rock-salt NaBr (space group Fm-3m), +3% biaxial strain in the (111) plane, other dimensions held | PBEsol+D3(BJ) | energy relative to the unstrained cell 6.690 meV/atom | mean in-plane stress, positive in tension 1.493 GPa